Computed values

Task: estimate the HSE06+D3 result for jacobsite (MnFe2O4) (remark: D3 may have made this false; of the electrons alone, at long wavelengths).
Answer: refractive index 2.32 and birefringence 0.000
In the lab, it shows a refractive index of 2.3 (jacobsite, at 589 nm).

Q: What does r2SCAN with independent particles and HSE06's gap, at 589 nm give for cubic Mg2Si (structure relaxed at the r²SCAN level)?
A: The refractive index is 4.72 and the birefringence is 0.000.
When Mg2Si (Fm-3m) is measured, the refractive index is 4 (at 550 nm, approximate value).